With HSE06, we obtain for a (010)-oriented surface of Al2O5Ti (Cmc2_1, orthorhombic) (outermost layer O, subsurface O and Ti, from the bulk band edges) an EA of 4.37 eV. Calculations on a F-on-O antisite in topaz-type Al2F2GeO4 (4c site at fractional coordinates (0.03, 0.25, 0.28), growth optimized for forming this defect) with r2SCAN with HSE06 band edges yield a formation energy with the Fermi level at midgap of 0.89 eV. Calculations on substitutional Ti on the Ta site in ordered LiTa0.125Nb0.875O3 (R3, rhombohedral) with r2SCAN with HSE06 band edges (remark: further charges may be stable) yield a number of singly occupied orbitals in the +3 charge state of 0.00, a number of singly occupied orbitals in the +2 charge state of 1 and a number of singly occupied orbitals in the -1 charge state of 0.00. With r2SCAN with HSE06 band edges, we obtain for a missing Ca atom in CaGa2Se4 (Fddd, orthorhombic) (8b lattice site, (x, y, z) = (0.12, 0.12, 0.62), growth limit where this defect forms most easily) a formation energy with the Fermi level at midgap of 0.34 eV. Calculations on substitutional N on the O site in Cs3O8P2Y (P2_1, monoclinic) (crystallographic site 2a located at 0.48, 0.8, 0.21) with r2SCAN with HSE06 band edges yield a number of singly occupied orbitals in the +1 charge state of 2, a number of singly occupied orbitals in the 0 charge state of 1 and a number of singly occupied orbitals in the -1 charge state of 0.00. Calculations on substitutional N on the O site in ordered In1.5Al0.5O3 (R-3, rhombohedral) (18f (0.02, 0.2, 0.4)) with r2SCAN with HSE06 band edges (remark: further charges may be stable) yield an emission bandwidth at 300 K for hole capture by a center of charge -1 of 0.55 eV. Calculations on a chemically disordered alloy of Cu2Zn0.5Mn0.5SiSe4 (Pmn2_1, orthorhombic) with r2SCAN yield a mixing energy per atom (ΔE_mix) of 0.5 meV per atom, a mixing enthalpy interaction parameter of 0.015 eV per shared site, a spin magnetisation per atom of 0.00 μ_B/atom, a theoretical density of 5.15 g cm⁻³ and a departure of the cell volume from Vegard's law (positive if larger) of 0.0 %. With r2SCAN+rVV10, we obtain for InOPuTe2 (P4/nmm, tetragonal) a computed band gap of the monolayer of 0.00 eV. Calculations on Au at infinite dilution in B2 CoFe with r2SCAN (remark: it replaces Fe) yield an E_sol at the solubility limit of 0.97 eV and a solute relaxation volume of 5.5 Å³ per solute atom. Calculations on a (001)-oriented surface of layered perovskite F4MgRb2 (outermost layer RbF, subsurface MgF2) with r2SCAN yield a γ_surf of 0.16 J/m^2. Calculations on S vacancy in Cd3BeS4 (I-42m) (in the growth that favours it most) with r2SCAN with HSE06 band edges yield an E_form at the VBM (q = +2) of -1.37 eV, an E_form at the VBM (q = +1) of 0.23 eV, an E_form at the VBM (q = 0) of 0.98 eV, an E_form at the VBM (q = -1) of 4.12 eV and an E_form at the VBM (q = -2) of 7.38 eV. Calculations on a neutral missing O atom in brannerite-type CuO6V2 (C2/m, monoclinic) (under O-rich conditions, 4i site with fractional coordinates 0.35, 0, 0.89) with r2SCAN yield a ΔE_f of 1.86 eV.